YbGaO3 (Pnma); r²SCAN (remark: doubtful: a missing or small moment may come from starting with too little spin, or none); heat of formation -2.64 eV per atom
ZrSnSi₂O₈ (#82), -3% (001) biaxial strain; r²SCAN; median optical transition energy 10.78 eV; strain energy 28.29 meV per atom; mean in-plane stress σ∥ (positive = tensile) -15.33 GPa
CaYCo₂Si (#44); GGA-PBEsol; elastic-constant Debye temperature TD 341.9 K
C₂₂H₂₅Br₂NO₂S₂Ge (#2); RS-DDH; theoretical minimum direct band gap 3.491 eV
Ir4HgTl3 (P4/mmm); HSE; theoretical E_gap 0.00 eV
Ni2GeO4 (Fd-3m); mBEEF; V/N 10.0 Å3/atom
GeSe (#51); rev-vdW-DF2; heat of formation -0.13 eV per atom [experimental value: GeSe (Pnma): formation enthalpy -50.3 kJ/mol (298.15 K, fluorine combustion calorimetry)]
Nb₂PbC (#194); GGA-PBEsol; heat of formation -0.37 eV per atom
Hf4TiSSe9 (P3m1); r2SCAN+D3(BJ)-ATM; effective mass of electrons 0.38 m_e
LuFeNO (#123); r²SCAN; V/N 11.8 Å3/atom
C4Br2F6Te (C2/c), at 1.5 GPa; r2SCAN+D3(BJ); harmonic mean of the directional hole effective masses 1.832 m_e
KBa2O6I (R-3); r²SCAN; median optical transition energy 10.01 eV